DFT results

When the gas-phase dissociative electron attachment e⁻ + RuCp(CO) → Ru(CO) + Cp⁻ is calculated with CCSD(T)//ωB97X-D3(BJ) (remark: not checked against measurements; some of this molecule's thresholds have a large triples correction), the reaction threshold energy from thermochemistry at 0 K is 2.02 eV. We ran PBE0-D3(BJ)//ωB97X-D3(BJ) on dissociative electron attachment to gas-phase SiH(NSi2H6) producing SiH⁻ and NSi2H6 (remark: not checked against measurements) and found that its reaction threshold energy from thermochemistry at 0 K is 3.15 eV. We ran B2GP-PLYP-D3(BJ)//ωB97X-D3(BJ) on the gas-phase dissociative electron attachment e⁻ + SiMe2 → SiMe + CH3⁻ (remark: not checked against measurements) and found that its reaction threshold energy from thermochemistry at 0 K is 3.11 eV. When the gas-phase dissociative electron attachment e⁻ + Mo(MeCp)(CO) → Mo(MeCp)⁻ + CO is calculated with ωB97M-V//ωB97X-D3(BJ) (remark: not checked against measurements; a ground state's spin is unsure), the reaction threshold energy from thermochemistry at 0 K is 1.19 eV. We ran PBE0-D3(BJ)//ωB97X-D3(BJ) on the reaction NbCl4(NCO)(g) + e⁻ → NbCl4⁺(g) + NCO⁻(g) + e⁻ (remark: not checked against measurements) and found that its reaction threshold energy from thermochemistry at 0 K is 7.53 eV. We ran ωB97M-V//ωB97X-D3(BJ) on the gas-phase dissociative electron attachment e⁻ + Si(OH)(OEt) → Si(OEt)⁻ + OH (remark: not checked against measurements) and found that its reaction threshold energy from thermochemistry at 0 K is 5.03 eV. When dissociative electron attachment to gas-phase SiH3(SH) producing SiH3⁻ and SH is calculated with CCSD(T)//ωB97X-D3(BJ) (remark: not checked against measurements), the reaction threshold energy from thermochemistry at 0 K is 2.32 eV. We ran CCSD(T)//ωB97X-D3(BJ) on the gas-phase ion-pair formation e⁻ + SnH3Et → SnH2Et⁺ + H⁻ + e⁻ (remark: not checked against measurements) and found that its reaction threshold energy from thermochemistry at 0 K is 9.53 eV. We ran ωB97M-V//ωB97X-D3(BJ) on the gas-phase dissociative electron attachment e⁻ + Hdmamp → (CH3)2NCHC(CH3)2OH⁻ + H (parent molecule: 1-dimethylamino-2-methyl-2-propanol) (remark: not checked against measurements) and found that its reaction threshold energy from thermochemistry at 0 K is 3.68 eV. We ran B2GP-PLYP-D3(BJ)//ωB97X-D3(BJ) on the gas-phase dissociative ionization e⁻ + GaCl(NMe2)2 → GaCl(NMe2)⁺ + NMe2 + 2 e⁻ (remark: not checked against measurements) and found that its reaction threshold energy from thermochemistry at 0 K is 10.33 eV. We ran ωB97M-V//ωB97X-D3(BJ) on H-atom loss on electron ionization of gaseous HfH3Cl (products: HfH2Cl⁺ + H + 2 e⁻) (remark: not checked against measurements) and found that its reaction threshold energy from thermochemistry at 0 K is 10.77 eV. When the gas-phase DEA reaction TeH(SiH3) + e⁻ → Te(SiH3)⁻ + H is calculated with B2GP-PLYP-D3(BJ)//ωB97X-D3(BJ) (remark: not checked against measurements), the reaction threshold energy from thermochemistry at 0 K is 0.32 eV. We ran PBE0-D3(BJ)//ωB97X-D3(BJ) on the gas-phase DEA reaction OsF6 + e⁻ → OsF5⁻ + F (remark: not checked against measurements) and found that its reaction threshold energy from thermochemistry at 0 K is -0.56 eV. When the gas-phase dissociative electron attachment e⁻ + IrO2H2 → Ir(O)H2 + O⁻ is calculated with PBE0-D3(BJ)//ωB97X-D3(BJ) (remark: not checked against measurements), the reaction threshold energy from thermochemistry at 0 K is 3.37 eV. We ran r2SCAN-D4//ωB97X-D3(BJ) on the gas-phase ion-pair formation e⁻ + SiH2(iPr) → SiH(iPr)⁺ + H⁻ + e⁻ (remark: not checked against measurements) and found that its reaction threshold energy from thermochemistry at 0 K is 10.02 eV. When the gas-phase dissociative ionization e⁻ + SiCl3(dmp) → SiCl3⁺ + dmp + 2 e⁻ (dmp: 3-dimethylaminopropyl) is calculated with r2SCAN-D4//ωB97X-D3(BJ) (remark: not checked against measurements), the reaction threshold energy from thermochemistry at 0 K is 11.54 eV.